Calculated properties

Calculations on the reaction SiH4(g) + H* → SiH3* + H2(g) (exchange with a surface group; the molecule's Si atom gives one of its own H atoms to the leaving group, and takes the surface's) at a surface Si atom at a step's edge on H-covered 4H-SiC(000-1) with bilayer steps (2.62 nm² cell) with transition-state theory on rev-vdW-DF2//r²SCAN+rVV10 (remark: not checked against measurements) yield a log10 of the rate of crossing the barrier in s⁻¹ (from the gas at 1 Torr, per free site, 1100 °C) of -1.8, a log10 of the rate of crossing the barrier in s⁻¹ (from the gas at 1 Torr, per free site, 1350 °C) of -0.5 and a log10 of the rate of crossing the barrier in s⁻¹ (from the gas at 1 Torr, per free site, 1600 °C) of 0.4. Calculations on the reaction Ge2H6(g) → Ge2H5* + H* (dissociative adsorption) at two neighbouring rebonded atoms at a step's foot (bare Si and bare Si) on rebonded SB steps on clean Si(001)-(2×1) (A = 4.73 nm² per surface cell) with transition-state theory on HSE06-D3(BJ)//r²SCAN+rVV10 (remark: r2SCAN+rVV10 missed its lab check on barriers; the steps were kept buckled, though a level form with spins is lower in some methods) yield a log10 of the rate of crossing the barrier in s⁻¹ (from the gas at 1 Torr, per free site, 1000 °C) of 4.4. Calculations on the etch step (*O)SiF3 + CF2(g) → SiF3-CF2-*O (CF2 inserting into the Si-O back bond; once the site has reacted with 1 HF) on α-quartz SiO2(0001) with 9.7 geminal OH groups per nm² (surface area of 1.44 nm² per cell) with transition-state theory on ωB97M-V//r²SCAN+rVV10 (remark: r2SCAN+rVV10 missed its lab check on barriers; a higher saddle may lie on the way) yield a log10 of the rate of crossing the barrier in s⁻¹ (from the gas at 1 Torr, per free site, 25 °C) of -23.5, a log10 of the rate of crossing the barrier in s⁻¹ (from the gas at 1 Torr, per free site, 250 °C) of -13.7, a log10 of the rate of crossing the barrier in s⁻¹ (from the gas at 1 Torr, per free site, 600 °C) of -8.4, a log10 of the rate constant of crossing the barrier in s⁻¹ (from the adsorbed state, 25 °C) of -18.0, a log10 of the rate constant of crossing the barrier in s⁻¹ (from the adsorbed state, 250 °C) of -6.3 and a log10 of the rate constant of crossing the barrier in s⁻¹ (from the adsorbed state, 600 °C) of 0.0. With transition-state theory on rev-vdW-DF2//r²SCAN+rVV10, we obtain for the reaction SiH2Cl2(g) → SiHCl2* + H* (dissociative adsorption) at the two atoms of one dimer (bare Si and bare Si) on clean Si(001)-2×1, with one Sn atom just under the site (2.36 nm² cell) (remark: r2SCAN+rVV10 missed its lab check on barriers) a log10 of the rate of crossing the barrier in s⁻¹ (from the gas at 1 Torr, per free site, 400 °C) of 1.7, a log10 of the rate of crossing the barrier in s⁻¹ (from the gas at 1 Torr, per free site, 600 °C) of 1.6, a log10 of the rate of crossing the barrier in s⁻¹ (from the gas at 1 Torr, per free site, 800 °C) of 1.7, a log10 of the rate of crossing the barrier in s⁻¹ (from the gas at 1 Torr, per free site, 1000 °C) of 1.7, a log10 of the rate constant of crossing the barrier in s⁻¹ (from the adsorbed state, 400 °C) of 10.7 and a log10 of the rate constant of crossing the barrier in s⁻¹ (from the adsorbed state, 600 °C) of 11.1. Calculations on the reaction NH3(g) + CH3* → NH2* + CH4(g) (exchange with a surface group; the molecule's H atom bonds to the surface group's C atom, and the rest of the molecule stays on the surface) at a surface Al atom next to N on otherwise clean (10-10)-oriented GaN surface (adjacent N-H group, surface supercell of 1.32 nm²) with transition-state theory on rev-vdW-DF2//r²SCAN+rVV10 (remark: not checked against measurements) yield a log10 of the rate of crossing the barrier in s⁻¹ (from the gas at 1 Torr, per free site, 700 °C) of 3.0, a log10 of the rate of crossing the barrier in s⁻¹ (from the gas at 1 Torr, per free site, 900 °C) of 2.8, a log10 of the rate of crossing the barrier in s⁻¹ (from the gas at 1 Torr, per free site, 1100 °C) of 2.7, a log10 of the rate constant of crossing the barrier in s⁻¹ (from the adsorbed state, 700 °C) of 6.9, a log10 of the rate constant of crossing the barrier in s⁻¹ (from the adsorbed state, 900 °C) of 8.0 and a log10 of the rate constant of crossing the barrier in s⁻¹ (from the adsorbed state, 1100 °C) of 8.7. With transition-state theory on HSE06-D3(BJ)//r²SCAN+rVV10, we obtain for the etch step (*Ge)(*Si)SiF2 + HF(g) → (*Ge)SiF3 + *SiH (HF breaking the Si-Si back bond; once the site has reacted with 1 F2) on Si0.5Ge0.5(100)-(2×1), with one F on each dimer atom (at the Si that starts bonded to F at 1.59, F at 1.59, Si at 2.34 and Ge at 2.38 Å, whose 2.34 Å bond breaks, 1.22 nm² cell) (remark: r2SCAN+rVV10 missed its lab check on barriers; one random arrangement of the alloy) a log10 of the rate of crossing the barrier in s⁻¹ (from the gas at 1 Torr, per free site, 25 °C) of -16.9, a log10 of the rate of crossing the barrier in s⁻¹ (from the gas at 1 Torr, per free site, 250 °C) of -8.7, a log10 of the rate of crossing the barrier in s⁻¹ (from the gas at 1 Torr, per free site, 600 °C) of -4.2, a log10 of the rate constant of crossing the barrier in s⁻¹ (from the adsorbed state, 25 °C) of -12.8, a log10 of the rate constant of crossing the barrier in s⁻¹ (from the adsorbed state, 250 °C) of -2.1 and a log10 of the rate constant of crossing the barrier in s⁻¹ (from the adsorbed state, 600 °C) of 3.6. With transition-state theory on HSE06-D3(BJ)//r²SCAN+rVV10, we obtain for the etch step (*Ge)(*GeH)2GeF + HCl(g) → (*Ge)(*GeH)GeClF + *GeH2 (HCl breaking the Ge-Ge chain bond) on Ge(110) with a single hydrogen atom chemisorbed on each first-layer germanium atom (simulation cell of 1.36 nm²) (remark: r2SCAN+rVV10 missed its lab check on barriers) a log10 of the rate of crossing the barrier in s⁻¹ (from the gas at 1 Torr, per free site, 25 °C) of -25.3, a log10 of the rate of crossing the barrier in s⁻¹ (from the gas at 1 Torr, per free site, 250 °C) of -13.0, a log10 of the rate of crossing the barrier in s⁻¹ (from the gas at 1 Torr, per free site, 600 °C) of -6.4, a log10 of the rate constant of crossing the barrier in s⁻¹ (from the adsorbed state, 25 °C) of -21.1, a log10 of the rate constant of crossing the barrier in s⁻¹ (from the adsorbed state, 250 °C) of -6.7 and a log10 of the rate constant of crossing the barrier in s⁻¹ (from the adsorbed state, 600 °C) of 1.0. Calculations on the reaction O-ZnEt* + H2O → O-Zn(OH)* + C2H6 (co-reactant's ligand exchange; following O-H* + ZnEt2 → O-ZnEt* + C2H6; the grafted Zn is bonded to two O of the surface) on amorphous InGaZnO4 with 6.9 OH per nm² (1.16 nm² cell) with transition-state theory on HSE06-D3(BJ)//r²SCAN+rVV10 (remark: r2SCAN+rVV10 missed its lab check on barriers; one patch of a glass that a learned potential made; the barrier may be largely the molecule's release from another site) yield a log10 of the rate of crossing the barrier in s⁻¹ (from the gas at 1 Torr, per free site, 100 °C) of -6.7, a log10 of the rate of crossing the barrier in s⁻¹ (from the gas at 1 Torr, per free site, 200 °C) of -5.2, a log10 of the rate of crossing the barrier in s⁻¹ (from the gas at 1 Torr, per free site, 300 °C) of -4.3, a log10 of the rate of crossing the barrier in s⁻¹ (from the gas at 1 Torr, per free site, 400 °C) of -3.6, a log10 of the rate constant of crossing the barrier in s⁻¹ (from the adsorbed state, 100 °C) of -6.3 and a log10 of the rate constant of crossing the barrier in s⁻¹ (from the adsorbed state, 200 °C) of -2.5.